First-principles data

Compound	Space group	System	Theory	Remark	Result
AlN	-	point defect Zr_Al, in its lowest form at each charge	r2SCAN	not checked against measurements	lowest principal value of the elastic dipole (positive if it expands the crystal) (charge -1, Fermi level at the valence band top) 3.5 eV; middle principal value of the elastic dipole (positive if it expands the crystal) (charge -1, Fermi level at the valence band top) 21.0 eV; highest principal value of the elastic dipole (positive if it expands the crystal) (charge -1, Fermi level at the valence band top) 21.0 eV
perovskite SrTiO3	-	(111) film clamped to the lattice of BaSnO3, space group Cc	LDA	not checked against measurements	strain energy relative to the stress-free cell 387.3 meV per formula unit; mean in-plane stress (positive if tensile) 15.5 GPa; imposed biaxial strain (positive if tensile) 6.00 %
gas-phase reaction Al(CH3CH(CH2)CH3)2Cl → AlCl + CH3CH(CH3)CH2CH2CH(CH3)CH3	-	-	ωB97M-V//PBE0-D3(BJ) in PySCF	not checked against measurements	reaction enthalpy at 298 K 87.0 kJ/mol
aqueous conversion of [Cu(N2H4)(H2O)5]²⁺ (octahedral, doublet, ligand bound by 1 amine N) to [Cu(N2H4)(H2O)3]²⁺ (square planar, doublet, ligand bound by 1 amine N)	-	balanced by liquid water; ligand, in any protonation state: hydrazine	r2SCAN-D4/SMD//B3LYP-D4 with no outer waters	not checked against measurements	standard Gibbs energy change at 25 °C 21.3 kJ/mol
cyclo[C(CHC)CCHCHCH] adsorbed on Rh(211)	-	-	optB88-vdW//rev-vdW-DF2	the same calculation in rev-vdW-DF2 missed its lab check	formation energy (against CH4(g) and H2(g)) 6.82 eV
Mo(111): N2* → 2 N*	-	-	rev-vdW-DF2	this method missed its lab check	activation barrier from the adsorbed reactant 0.16 eV; energy of the transition state relative to the gas-phase reactant -1.25 eV
atomic Ir adsorbed on Ir(111) precovered with 3.9 CO per nm²	-	1.03 nm² cell	r2SCAN+rVV10//rev-vdW-DF2	the same calculation in rev-vdW-DF2 missed its lab check on clean surfaces	formation energy (against Ir(s)) 2.36 eV; change in adsorption energy from the clean surface (positive if weaker) 0.43 eV
unpassivated monoclinic HfO2(-111) surface	-	reaction MoCl5 → MoCl4* + Cl* (dissociative adsorption), 1.31 nm² cell	HSE06-D3(BJ)//r2SCAN+rVV10	r2SCAN+rVV10 missed its lab check on barriers	activation barrier (from the adsorbed state) 0.16 eV; transition-state energy (relative to the separated reactants) -3.65 eV; reverse barrier 0.47 eV
β-Si3N4	P63/m	As on Si's site, charge -1, As relaxed off the site, like an interstitial beside a vacancy	PBEsol	its small supercell probably lowers the symmetry	distance from As to N (the nearest N among the neighbors of As and of its starting site) 1.88 Å; stretching force constant between As and N (the nearest N among the neighbors of As and of its starting site) 11.6 eV/Å²; distance from As to N (the 2nd to 3rd nearest N among the neighbors of As and of its starting site) 1.92 Å; stretching force constant between As and N (the 2nd to 3rd nearest N among the neighbors of As and of its starting site) 10.0 eV/Å²; distance from As to N (the 4th nearest N among the neighbors of As and of its starting site) 3.34 Å; stretching force constant between As and N (the 4th nearest N among the neighbors of As and of its starting site) -0.7 eV/Å²
reaction CoCl2* + SiH3* → CoCl* + SiH3Cl* on the Co/Si-terminated CoSi(100) surface	-	-	harmonic transition-state theory on rev-vdW-DF2	this method missed its lab check on barriers	log10 of the forward rate constant in s⁻¹ (200 °C, per site at unit coverages) 3.3; log10 of the forward rate constant in s⁻¹ (300 °C, per site at unit coverages) 5.1; log10 of the forward rate constant in s⁻¹ (400 °C, per site at unit coverages) 6.3; log10 of the backward rate constant in s⁻¹ (300 °C, per site at unit coverages) 9.4
C	Fd-3m, cubic	point defect Y_C, neutral, 1 unpaired electron	HSE06 (partly with r2SCAN force constants) + T-matrix	not checked against measurements; leaves out scattering by the defect's spin or reorientation; from a small supercell, whose images affect the defect strongly; rough, as an atom is too loosely held to be harmonic	resonant phonon-scattering frequency 1.5 THz
Cu	Fm-3m, cubic	(111) cleavage with Sb replacing Cu atoms at the fracture plane, 4.52 Sb per nm² or 1 per 4 primitive cells of the plane, neutral cell, cut between atomic planes 2.06 Å apart	RPBE on rescaled r2SCAN geometries	not checked against measurements	relaxed work of separation (both faces together) 1.119 J/m²
PHCl → PCl + H (gas phase)	-	-	ωB97M-V//ωB97X-D3(BJ)	not checked against measurements	bond dissociation energy at 0 K 3.08 eV
an O vacancy in amorphous In-Ga oxide (In:Ga = 2:1)	-	mean over sites	HSE06	a learned potential made the glass; not checked against measurements	lowest single-hop barrier (charge +2, the vacancy moves) 0.54 eV
gas-phase reaction Al(CH3)ClF → AlCl + CH3F	-	-	transition-state theory on PBE0-D3(BJ) with Lindemann falloff	the same calculation in ωB97M-V missed its lab check on main-group rates	log10 of the rate constant in s⁻¹ (300 °C, in 100 Pa of N2) -25.6
reaction Ru(cyclo[CH2CHCHCHCHCH])* → Ru* + cyclo[CH2CHCHCHCHCH]* on Ru(0001) precovered with 9.8 O per nm²	-	1.02 nm² cell	harmonic transition-state theory on rev-vdW-DF2	this method missed its lab check on clean surfaces' barriers; the barrier may be too high, as the path starts above the reactants' lowest state; the layer rearranges into a higher form than its reference, and a lower one may exist; DFT didn't follow the whole path	log10 of the forward rate constant in s⁻¹ (200 °C) -17.6; log10 of the forward rate constant in s⁻¹ (300 °C) -12.5; log10 of the forward rate constant in s⁻¹ (400 °C) -9.0
gas-phase dissociation SiEt(NMe2)2 → Si(NMe2)2 + C2H5	-	-	PBE0-D3(BJ)//ωB97X-D3(BJ)	not checked against measurements	bond dissociation energy at 0 K 1.66 eV
monoclinic (P21/c) ZrO2 where Gd and Ge occupy 12.5% and 6.25% of the cation sites and compensating vacancies occupy 3.12% of the O sites	-	stress-free, one quasi-random Zr26Gd4Ge2O62 cell	HSE06	-	mean static permittivity (at fixed strain) 19.1; lowest principal static permittivity (at fixed strain) 16.7; middle principal static permittivity (at fixed strain) 19.5; highest principal static permittivity (at fixed strain) 21.1
tetragonal (P42/nmc) Hf0.5Zr0.5O2:Sr with Sr at a cation-site fraction of 3.12% and compensating V_O at an O-site fraction of 1.56%	-	clamped to the polar phase's (001) plane at -3% biaxial strain, in its own lowest orientation, one quasi-random Zr16Hf15SrO63 cell	r2SCAN+rVV10	not checked against measurements	mean optical permittivity 4.88
amorphous phase of InGaZnO4 (3 K/ps quench)	-	In atom (bonded to 5 O; 3.79 Å from the defect) at an O vacancy holding one H (charge +1; as H on metal; the missing O was bonded to 2 Ga and 1 Zn; nearest metals Ga at 1.7 Å, Zn at 1.8 Å, Ga at 2.1 Å, Zn at 3.6 Å and In at 3.6 Å)	LAK on r2SCAN geometries	such values missed their lab check, which had only other elements; a learned potential made the glass; includes a lasting rearrangement of the glass	quadrupole coupling C_Q of ¹¹⁵In 136 MHz
interstitial H in amorphous In-Ga-Zn oxide (In:Ga:Zn = 1:3:2)	-	charge -1, as a hydroxyl whose O is bonded to Zn at 1.98 Å, In at 2.15 Å, with the next O 1.74 Å from H	r2SCAN	a learned potential made the glass; this method's wavenumbers just missed their lab check	harmonic O-H stretch wavenumber 3345 cm-1; O-H bond length 0.982 Å; Bader charge of H 0.61 e
amorphous Ga-Zn oxide (Ga:Zn = 1:1)	-	Ga atom (bonded to 4 O; 2.52 Å from the defect) at interstitial H (charge -1; as a hydroxyl; nearest metals Ga at 2.4 Å, Ga at 2.5 Å, Zn at 2.5 Å, Ga at 2.7 Å and Ga at 2.9 Å)	LAK on r2SCAN geometries	such values missed their lab check; a learned potential made the glass; metals trap two of the electrons, and in HSE06 such forms are almost never as stable as charge +1; includes a lasting rearrangement of the glass; the sign means little, as η is near 1	quadrupole coupling C_Q of ⁷¹Ga -19.2 MHz
near-interface oxygen vacancy in a-SiO2/a-InGaZnO4, structural model 2	-	1.2 Å into the amorphous InGaZnO4 from interface 1, total charge 0, reaction: the O vacancy + H2 → 2 H on its cations	HSE06	one path at one site in one model; an end point may not be fully relaxed; not checked against measurements	forward barrier 1.10 eV
ZnO	-	nearest-neighbor N_O–N_O pair, charge +1, spin 1/2, about C1 symmetry, nucleus: Zn with 3 O at 1.91 to 1.93 Å and 1 N at 2.10 Å, 2.1 Å from the atom with the most spin	HSE06	this charge is never the stable one	quadrupole coupling eQVzz/h of ⁶⁷Zn 39.8 MHz; field-gradient asymmetry η 0.19; net spin on the atom (in its Voronoi cell) 0.024 electrons; net s spin on the atom (in its PAW sphere) 0.005 electrons; net p spin on the atom (in its PAW sphere) 0.011 electrons; net d spin on the atom (in its PAW sphere) 0.007 electrons